When the zirconium germanide Zr2Ge (space group I4/mcm) is calculated with HSE06 hybrid DFT, the density of states within about 0.4 eV of the Fermi level is 0.376 states/eV per atom.
We ran DFT-LDA on CaY2In9 (space group P4/mmm) and found that its density of states within about 0.4 eV of the Fermi level is 0.478 states/eV per atom.
We ran TASK on Nb5WCN5 (space group Cm) and found that its density of states within about 0.4 eV of the Fermi level is 0.187 states/eV per atom.
We ran r2SCAN meta-GGA on a Hf_Nb center in TiNbSn4 intermetallic (space group I4/mcm) (1 in 4) and found that its lattice constant a is 6.908 Å, its lattice constant c is 11.51 Å, its mean distance from the doped site to its 10 nearest neighbours is 2.984 Å and its change in volume per atom is 1.015 %.
When a Ba_i^{×} center in barium yttrium iron oxide Ba3YFe2O9 (space group P-3m1) (30-atom cell, from the pure elements) is calculated with vdW-DF-cx (remark: doubtful: it includes the strain energy of another functional's geometry), the formation energy is 4.4 eV.
We ran PET-OMat-S (machine-learned potential) on SnGeSi7C3 (space group Cm) and found that its bulk modulus is 105 GPa.
When a Pd_Ir center in TaIr2Cu intermetallic (space group I4/mmm) (1 in 16) is calculated with HISS, the density of states within about 0.4 eV of the Fermi level is 0.308 states/eV per atom.
When the tantalum tungsten telluride Ta4WTe10 (space group Cm) is calculated with r2SCAN+rVV10, the lattice constant a is 6.337 Å, the lattice constant b is 3.659 Å and the lattice constant c is 35.00 Å.